Calculated properties

DFT-HSE06 gives the (011) LiLa₂HO₃ surface (Immm) (outermost layer O, subsurface La, from the bulk band edges) an E_vac − E_VBM of 4.81 eV.
DFT-r2SCAN predicts that the (110) Mg₃Sn₂O₇ surface (Cmc2₁) (outermost layer O, subsurface Sn, O and MgO, from the bulk band edges) has an E_vac − E_VBM of 7.24 eV.